single substitutional Si impurity in the surface plane of W(100) by rev-vdW-DF2 (remark: this method missed its lab check on pure metals) → substitution energy (Si taken from solid Si, W returned to solid W) -1.60 eV, segregation energy (from the like site 4.6 Å deep, negative if this site is favored) -2.48 eV
amorphous Ta2O5 with 4.7 OH per nm², reaction [C6H6N]* + MoCl5 → Cl* + [C6H6N]MoCl4 at a full inhibitor layer of aniline (bound by aniline + OH* → C6H6N* + H2O; 3.9 per nm²), less one molecule per cell,, 1.27 nm² cell by rev-vdW-DF2//r²SCAN+rVV10 (remark: not checked against measurements; an unconfirmed saddle; one patch of a glass that a learned potential made; the slab has a lower form) → transition-state energy (relative to the separated reactants) -0.11 eV
Cu(111) (clean surface), reaction SiMe2(tBu)(NMe2) → SiMe2(tBu)* + NMe2* (SiMe2(tBu)(NMe2) = (tert-butyl)(dimethylamino)dimethylsilane), 10 Pa gas pressure, 0.88 nm² cell by transition-state theory on r²SCAN+rVV10 (remark: this method missed its lab check on sticking probabilities; the product can fall back, so it assumes a further step that takes 1 s; with estimated vibrations) → log10 of the net rate per site in s⁻¹, ignoring competing reactions (150 °C) -15.2, log10 of the net rate per site in s⁻¹, ignoring competing reactions (250 °C) -12.6, log10 of the net rate per site in s⁻¹, ignoring competing reactions (350 °C) -10.9, log10 of the net rate per site in s⁻¹, ignoring competing reactions (450 °C) -10.9
low-density amorphous InGaZnO₄ (5.53 g/cm³), O atom (bonded to 1 In and 2 Ga; 3.63 Å from the defect) at an O vacancy holding two H (charge 0; as two H on metals; the missing O was bonded to 2 In, 1 Ga and 1 Zn; nearest metals Ga at 1.7 Å, Zn at 2.1 Å, In at 2.5 Å, In at 2.8 Å and Ga at 2.9 Å) by DFT-r2SCAN (remark: not checked against measurements; a learned potential made the glass; with the core hole its sign may differ) → initial-state O 1s binding-energy shift (relative to its element's mean in the defect-free film) -0.23 eV, initial-state O 1s binding-energy shift (relative to the same atom without the defect) -0.13 eV
gas-phase dissociative ionization e⁻ + SiH(NEt2) → Si(NEt2) + H⁺ + 2 e⁻ by PBE0-D3(BJ)//ωB97X-D3(BJ) (remark: not checked against measurements) → thermochemical threshold energy at 0 K 16.69 eV
molybdenum (Mo) (Im3̄m), Cu solute substituting for Mo at the screw dislocation with Burgers vector 1/2⟨111⟩, b = 1/2⟨111⟩, ξ ∥ ⟨111⟩, defect repeated periodically every 8.1 Å along the line by r²SCAN on PBEsol geometries (remark: this method missed its lab check in other metals) → binding energy to the dislocation (positive if they attract) 0.81 eV
gas-phase dissociation VO(OiPr)⁻ → V(OiPr) + O⁻ by ωB97M-V//ωB97X-D3(BJ) (remark: not checked against measurements; unsure, as CCSD(T) disagrees) → dissociation energy at 0 K 6.15 eV
a-InGaO (In:Ga = 1:2), O atom (bonded to 1 In and 2 Ga at 1.82 to 2.28 Å), quenched, defect-free, sample ID 1 by LAK on r²SCAN geometries (remark: such values missed their lab check; a learned potential made the glass) → quadrupole coupling C_Q of ¹⁷O 4.94 MHz
Mg-Si co-doped wurtzite AlN with 16.7% Mg and 16.7% Si on the cation sites, (0001) film, equibiaxial strain +1%, one SQS realization, cell contents Al₃₂Mg₈Si₈N₄₈ by DFT-r2SCAN (remark: not checked against measurements) → longitudinal sound speed along c at open circuit 10.51 km/s
hafnium silicate (HfSiO₄) (I4₁/amd), point defect Cu_Hf, lowest formation energy configuration for each q by DFT-HSE06 (remark: the supercell may bias an open shell's anisotropy; not checked against measurements) → transition level above the valence band top at a hydrostatic volume change of -1.5% (-2/-3) 5.453 eV, transition level above the valence band top at a hydrostatic volume change of +1.5% (-2/-3) 5.041 eV, transition level above the valence band top at -2% biaxial strain in the (001) plane (-2/-3) 5.675 eV, transition level above the valence band top at +2% biaxial strain in the (001) plane (-2/-3) 4.805 eV, transition level above the valence band top at -1% strain under uniaxial stress along [100] in the most favourable orientation (-2/-3) 5.358 eV, transition level above the valence band top at +1% strain under uniaxial stress along [100] in the most favourable orientation (-2/-3) 5.157 eV
tetragonal BaTiO₃, 180° DW, (100) wall plane, V_O at the wall, a and b fixed to the SrTiO₃ lattice, q = +2, defect site (0, 0.5, 0.5) in the paraelectric reference cell, 65 Å² of wall per defect, wall kept planar as it moves by r²SCAN on r²SCAN+rVV10 geometries (remark: not checked against measurements; uncorrected for its images' field, which can attract the wall) → barrier for the wall to step through the defect (easier direction) 0.263 eV, barrier for the wall to step through the defect (harder direction) 0.294 eV, highest overall climb for the wall to pass the defect (easier direction) 0.353 eV, highest overall climb for the wall to pass the defect (harder direction) 0.353 eV
amorphous In-Ga-Zn oxide (In:Ga:Zn = 1:3:6), O atom (neighbours Zn at 1.86 Å (which has 4 O), Zn at 1.90 Å (5 O), Zn at 1.92 Å (4 O)), defect-free, quenched sample 1 by r²SCAN ΔSCF (remark: not checked against measurements; a learned potential made the glass) → core-level O 1s binding-energy shift (relative to its element's mean in the defect-free film) -0.91 eV
stepped Ir(211) with one Ir atom at a depth of 2.2 Å replaced by Al by rev-vdW-DF2 → height of Al above the clean surface's top atoms -2.27 Å, displacement of Al from the lattice site 0.04 Å, distance from Al to the nearest Ir 2.58 Å, Bader charge of Al 2.16 e, largest displacement of a host atom 0.08 Å
HfO2 (Pca21), interstitial H, charge -1, C1 symmetry, atom: the defect's H, with 3 Hf and 5 O as neighbours by DFT-r2SCAN → on-site force constant (stiffest axis, with all other atoms held) 9.29 eV/Å², on-site force constant (middle axis, with all other atoms held) 6.42 eV/Å², on-site force constant (softest axis, with all other atoms held) 4.29 eV/Å², harmonic zero-point energy with H less that with D 71 meV
OH-terminated amorphous SiO₂ (4.1 OH nm⁻²), reaction O-H* + HfCp2Cl2 → O-Hf(C5H5)Cl2* + CpH (HfCp2Cl2 = dichlorobis(cyclopentadienyl)hafnium), 10 Pa gas pressure, 1.45 nm² cell by transition-state theory on optB88-vdW//r²SCAN+rVV10 (remark: r2SCAN+rVV10 missed its lab check on sticking probabilities; a higher saddle may lie on the way; includes a surface proton's move; one patch of a glass that a learned potential made; the adsorbed and transition states count from slightly different forms of the surface; the slab has a lower form; with estimated vibrations) → log10 of the net rate per site in s⁻¹, ignoring competing reactions (150 °C) -4.7, log10 of the net rate per site in s⁻¹, ignoring competing reactions (250 °C) -2.1, log10 of the net rate per site in s⁻¹, ignoring competing reactions (350 °C) -2.1, log10 of the net rate per site in s⁻¹, ignoring competing reactions (450 °C) -2.2
Be-Ti co-doped wurtzite GaN with 8.33% Be and 8.33% Ti on the cation sites, 0 GPa, Ga₄₀Be₄Ti₄N₄₈ quasirandom supercell, single configuration, one polar domain by r²SCAN+rVV10 → clamped-ion piezoelectric constant e33 -0.95 C/m², internal-strain part of the piezoelectric constant e33 1.73 C/m², clamped-ion elastic constant C33 451 GPa
InP (F-43m) with Si on 3.7% of the P sites (7.3×10²⁰ cm⁻³), periodic array of neutral dopants, at the undoped r2SCAN+rVV10 lattice, no spin-orbit coupling by DFT-r2SCAN (remark: not checked against measurements) → shift on doping of the lowest level into which the valence band edge splits -0.379 eV, spectral weight of the lowest level into which the valence band edge splits 18 %, shift on doping of the second-lowest level into which the valence band edge splits 0.195 eV, spectral weight of the second-lowest level into which the valence band edge splits 81 %
freestanding ZrO₂ membrane with (101) faces and 8 cation layers, derived from the polar oIII polymorph (Pca2_1), polar axis c, with 1 × (O²⁻ added on the positive face and O²⁻ taken off on the negative face) per 37 Å² cell by r²SCAN+rVV10 (remark: not checked against measurements) → mean cation Bader charge in cation layer 7 (counted from the polarization's positive face) 2.66 e, mean cation Bader charge in cation layer 8 (counted from the polarization's positive face) 2.59 e
β-Si₃N₄(0001) surface with OH and NH densities of 6.0 and 6.0 nm⁻², respectively, reaction O-[C3H9Si]* + HfCl4 → O-HfCl3* + [C3H9Si]Cl at a full inhibitor layer of (dimethylamino)trimethylsilane (bound by SiMe3(NMe2) + H* → SiC3H9* + C2H7N; 2.0 per nm²), less one molecule per cell,, in-plane cell area 1.50 nm² by r²SCAN+rVV10 (remark: the slab has a lower form) → Bader charge of the reacting O atom at the transition state -1.55 e, Bader charge of the reacting Si atom at the transition state 2.86 e, Bader charge of the reacting Hf atom at the transition state 2.56 e, Bader charge of the reacting Cl atom at the transition state -0.69 e
HfZrO4 (P-1), Cr on Hf's site, an ordered alloy by DFT-r2SCAN → distance from the Cr atom to its nearest neighbour, O (charge +2) 1.67 Å, displacement of the Cr atom from the lattice site (charge +2) 0.26 Å, distance from the Cr atom to its nearest neighbour, O (charge -1) 1.92 Å, displacement of the Cr atom from the lattice site (charge -1) 0.26 Å, distance from the Cr atom to its nearest neighbour, O (charge -2) 1.95 Å, displacement of the Cr atom from the lattice site (charge -2) 0.54 Å
an isolated pair of neutral Nb and In atoms, lowest electronic state found, head-on collision, by centre-of-mass energy by scalar-relativistic r²SCAN (remark: not checked against measurements) → distance of closest approach (at 1 eV) 2.120 Å, distance of closest approach (at 3 eV) 2.002 Å, distance of closest approach (at 10 eV) 1.772 Å, distance of closest approach (at 30 eV) 1.505 Å, distance of closest approach (at 100 eV) 1.200 Å, distance of closest approach (at 300 eV) 0.937 Å
interstitial H in amorphous Ga-Zn oxide (Ga:Zn = 2:1), 168-atom sample no. 4 by DFT-HSE06 (remark: a learned potential made the glass; not checked against measurements; the RPA puts such levels lower in energy) → transition level below conduction band (+1/-1, between each charge's most stable site, counting only the hydride at -1) -0.29 eV, transition level below conduction band (+1/-1, between each charge's most stable site) -0.27 eV
ScRhGe (P6̄2m), crystal structure from r2SCAN by r²SCAN + Boltzmann transport with a constant relaxation time (remark: this method missed its lab check on Hall coefficients for a constant mean free path; the mean Hall coefficient's sign depends on the scattering that is assumed; so anisotropic that a polycrystal's value can lie far from the mean) → ordinary weak-field Hall coefficient at 295 K (negative if electron-like) (field along a) 4.32 ×10⁻¹⁰ m³/C, ordinary weak-field Hall coefficient at 295 K (negative if electron-like) (field along c) 0.294 ×10⁻¹⁰ m³/C, ordinary weak-field Hall coefficient at 295 K (negative if electron-like) (averaged over directions) 2.98 ×10⁻¹⁰ m³/C
Br* adlayer on a tetragonal MoSi₂(110) slab (Mo/Si termination), slab cell with a surface area of 1.25 nm² by r²SCAN+rVV10//rev-vdW-DF2 (remark: not checked against measurements; the surface itself rearranges) → mean formation energy per adsorbate (8.8 per nm², against Br2(g)) -1.68 eV, mean formation energy per adsorbate (9.6 per nm², against Br2(g)) -1.61 eV, mean formation energy per adsorbate (10.4 per nm², against Br2(g)) -1.44 eV